First-principles data

1. Th4CN3 in I4/mmm, (1 0 0)-oriented surface: r²SCAN surface formation energy 1.08 J m-2
2. ordered Mg0.75Hg0.25Te in P-43m, (1 1 0)-oriented surface: r2SCAN+rVV10 surface formation energy 0.41 J m-2